Computed values

Formula  Space group  Functional  Result
La3Y2  R-3m, #166  r2SCAN+SOC  mean atomic volume 35.5 Å3/atom
Ca6O5F  C2/m  BEEF-vdW  DOS within ~0.4 eV of EF 0.202 states/eV per atom
Ga4BNP4  Cm, #8  MACE-MPA-0 (machine-learned potential)  mean atomic volume 16.9 Å3/atom
Cd2MgO3  Cmc2_1, #36  DFT-r2SCAN  mass per unit volume 5.603 g/cc; mean NN distance 2.042 Å; unit-cell edge length a 10.58 Å; cell length b 6.099 Å; cell length c 5.456 Å; average distance d_avg from Cd to the 4 nearest atoms 2.215 Å